{"formula": "amorphous indium-zinc oxide (1:1 In:Zn)", "case": "Zn atom (bonded to 4 O; 2.66 Å from the defect) at an O vacancy holding one H (charge +1; as H on metal; the missing O was bonded to 3 In; nearest metals In at 1.9 Å, In at 2.3 Å, In at 2.6 Å, Zn at 3.3 Å and Zn at 3.3 Å)", "xc": "r2SCAN", "remark": "such values missed their lab check; a learned potential made the glass; includes a lasting rearrangement of the glass", "C_Q(⁶⁷Zn) [MHz]": 21.8, "quadrupole asymmetry parameter η": 0.69}
{"formula": "bare (110) surface of rutile GeO₂", "case": "etch step CH2F2(g) → CH2F (on 1 O) + F (on 1 Ge) (CH2F2 breaking its C-F bond), lateral cell size: 1.07 nm²", "xc": "r2SCAN+rVV10", "remark": "sensitive to the slab's thickness", "shift in the cell's outward dipole moment in the adsorbed-product state, referenced to the surface before the step [e Å]": 0.18}
{"formula": "gaseous Te(NiPr2)", "case": "name: (diisopropylamido)tellurium", "xc": "ωB97M-V//ωB97X-D3(BJ)", "remark": "not checked against measurements; a ground state's spin is unsure; spin-contaminated", "first adiabatic ionization energy [eV]": 7.17}
{"formula": "reduced-density amorphous InGaZnO₄ (ρ = 5.53 g cm⁻³)", "case": "nearest metal to an H on metal at interstitial H (charge -1)", "xc": "r2SCAN ΔSCF", "remark": "not checked against measurements; a learned potential made the glass; most sites include a lasting rearrangement of the glass; most sites probably have a lower form", "1-sigma scatter of the Ga 2p core-electron binding energy shift (ΔCEBE) across 8 sites where the atom concerned is gallium [eV]": 0.21}
{"formula": "an extra Ir atom in amorphous Ta2O5", "case": "mean over cells' lowest sites", "xc": "DD-PBE0 on r2SCAN geometries", "remark": "not checked against measurements; a learned potential made the glass", "(1+/3+) transition level above the valence band [eV]": 3.02, "(1-/1+) transition level above the valence band [eV]": 3.74}
{"formula": "amorphous oxide with a metal composition of In:Ga:Zn = 4:1:1", "case": "O atom (neighbours Zn at 2.00 Å (which has 4 O), In at 2.14 Å (5 O), In at 2.15 Å (5 O), In at 2.36 Å (6 O)), defect-free quenched configuration #6, spectral broadening 1 eV, measured ZnO peak used as the energy calibration standard", "xc": "LAK with a full core hole on r2SCAN geometries", "remark": "such values missed their lab check; a learned potential made the glass", "O K-edge absorption threshold (taken at a cross-section of 0.25 Mb) [eV]": 531.76, "centre of gravity of the oxygen K-edge X-ray absorption spectrum over 528–548 eV [eV]": 537.90, "O K-edge NEXAFS peak position (1st of 2) [eV]": 534.1, "position of the 2nd of 2 oxygen K-edge absorption peaks [eV]": 537.8}
{"formula": "hafnium zirconate", "sg": "P2₁, No. 4", "case": "Zr-site Sc (Sc_Zr), ordered phase of the alloy", "xc": "DD-RSH-CAM", "remark": "this method missed its lab check", "q_max (stable charge states) [e]": 1, "lowest value of q among the stable charge states [e]": -1}
{"formula": "bare α-Al2O3(0001)", "case": "Si atom (bonded to 3 H, and to O of the surface) of intact adsorbed SiH3Cl, coverage 0.73 per nm²", "xc": "r2SCAN ΔSCF on r2SCAN+rVV10 geometries", "remark": "not checked against measurements; partly dissociated, with a bond stretched by over 18%; at best metastable, as a reacted form is lower; a bond of the surface opens", "ΔEB(Si 2p3/2) relative to gaseous SiH₃Cl (reference Si bound to 3 H and Cl) [eV]": -0.53, "ground-state (initial-state) contribution to the Si 2p3/2 CLS relative to Si bonded to 3 H and Cl in gas-phase SiH₃Cl [eV]": 0.71, "final-state effect on the silicon 2p3/2 binding-energy shift relative to silicon bonded to 3 H and Cl in gas-phase SiH₃Cl [eV]": -1.24}
{"formula": "monoclinic gallium sesquioxide", "case": "Ga-site Ta (Ta_Ga), charge +1, spin 1/2, on the Ga site with 6 O at a mean 2.00 Å, about Cs symmetry, nucleus: Ga with 4 O at 1.82 to 1.89 Å, 3.49 Å from the atom with the most spin, mean of 2 alike", "xc": "r2SCAN on HSE06 geometries", "remark": "sensitive to the k-mesh; rough, as it's sensitive to the k-mesh; the isotropic part lacks core polarization; in a test radical the isotropic part was over 25% off the all-electron value", "gallium-69 contact hyperfine constant [MHz]": 4.26, "axial hyperfine coupling constant b of ⁶⁹Ga (with A∥ = a + 2b) [MHz]": 0.44}
{"formula": "the reaction HCOOH* → HCO* + OH* on Ir(111) precovered with 1.9 (Cp) per nm²", "case": "1.61 nm² cell", "xc": "r2SCAN+rVV10//rev-vdW-DF2", "remark": "the same calculation in rev-vdW-DF2 missed its lab check on clean surfaces' barriers; the layer has a lower arrangement that the search missed; the clean surface's cell may differ in width", "transition-state destabilisation relative to the clean surface, both energies referenced to the gas (positive = less stable) [eV]": 0.05}
{"formula": "amorphous indium-zinc oxide (2:1 In:Zn)", "case": "In atom (bonded to 5 O at 2.08 to 2.19 Å), sample 8, generated by quenching, no defect introduced", "xc": "r2SCAN with semicore states", "remark": "such values missed their lab check, which had only other elements; a learned potential made the glass", "indium-115 quadrupolar coupling C_Q [MHz]": -178}
{"formula": "clean TiN(100)", "case": "C atom (in C4H13N2Si; bonded to 3 H and N; one of 4 alike) of the adsorbed product of the step SiH(NMe2)3 → SiH(NMe2)2* + NMe2*, coverage = 0.86/nm2", "xc": "RPBE ΔSCF on r2SCAN+rVV10 geometries", "remark": "not checked against measurements; the program warned about the relaxation's electronic state; the product may have lower forms; the hole is probably overscreened in this small cell; a charge-transfer final state, so the main line may lie higher", "ΔBE(C 1s) vs. C bonded to 3 H and N in SiH(NMe2)3(g) (adsorbate-free surface work function added) [eV]": -1.77}
{"formula": "4H-carborundum", "case": "vacancy-Sc pair (v_C–Sc_Si), 4H polytype, charge 0, spin 1/2, on the hexagonal site of C and the quasi-cubic site of Si, about Cs symmetry, nucleus: Si with 3 C at 1.86 to 1.88 Å, with the most spin", "xc": "DD-PBE0 on HSE06 geometries", "site spin magnetisation (Voronoi-cell integration) [electrons]": 0.314}
{"formula": "bare Ag(111) following oxygen adsorption, 3.5 × 10¹⁴ cm⁻² O added", "case": "reaction O(g) → O(surface), in-plane supercell area: 0.86 nm2", "xc": "rev-vdW-DF2//r2SCAN+rVV10", "remark": "r2SCAN+rVV10 missed its lab check", "average reaction energy from zero to this coverage [eV]": -3.57}
{"formula": "individual Ni adatom on Rh(111) at +1.5% (tensile) in-plane biaxial strain", "xc": "transition-state theory on PBEsol", "remark": "not checked against measurements", "single-path hopping rate in the most favourable direction at 25 °C [s⁻¹]": 5.2e+09, "single-path hopping rate in the most favourable direction at 100 °C [s⁻¹]": 1.8e+10, "single-path hopping rate in the most favourable direction at 250 °C [s⁻¹]": 7.7e+10}
{"formula": "Ta(NMe2)5 adsorbed on hydroxylated monoclinic HfO2(001), with 7.6 bridging OH per nm²", "case": "coverage 0.95 per nm², intact", "xc": "HSE06-D3//r2SCAN+rVV10", "remark": "not checked against measurements", "binding energy to the surface (negative if bound) [eV]": -1.39}